We ran r²SCAN on Ti₂Mn₂AlC₃ [P6₃/mmc] and found that its V/N is 10.8 Å³ per atom. We ran r²SCAN on La₂Y₄O₉ [C2/m] and found that its V/N is 14.8 Å³ per atom.